[the study of adsorption in HSE06 (starting from r2SCAN's structures)] La2AgCuO2Se2 [Pccm], (121) surface, slab: large: adsorption energy E_ads of CO calculated with the HSE06 hybrid functional = -0.40 eV
[the study of adsorption in HSE06 (starting from r2SCAN+rVV10's structures)] RhSbS [Pca21], (010) surface, slab: large: adsorption energy E_ads of CO calculated with the HSE06 hybrid functional = -1.31 eV
[the study of adsorption in HSE06 (starting from r2SCAN's structures)] hexagonal LiBaP(11-22) slab [P-6m2, hexagonal]: adsorption energy E_ads of CO calculated with the HSE06 hybrid functional = -0.81 eV
[the study of adsorption in HSE06 (starting from r2SCAN's structures)] Y4Pt9Al24 [C2/m], (001) surface: adsorption energy E_ads of CO calculated with the HSE06 hybrid functional = -0.63 eV